Simulation summary

Formula & Symmetry & Functional & Result \\
\hline
PSc₄Se₃ & I4/mmm, No. 139 & r²SCAN & imaginary dielectric function ε2 (interband only) at 0.5 eV 28; imaginary dielectric function ε2 (interband only) at 0.75 eV 32; imaginary dielectric function ε2 (interband only) at 1 eV 10; imaginary dielectric function ε2 (interband only) at 1.25 eV 4.3; imaginary dielectric function ε2 (interband only) at 1.5 eV 3.2; imaginary dielectric function ε2 (interband only) at 2 eV 2.3 \\
LiRhSn₄ & I4/mcm, No. 140 & r²SCAN & imaginary dielectric function ε2 (interband only) at 3 eV 21; imaginary dielectric function ε2 (interband only) at 5 eV 8.0 \\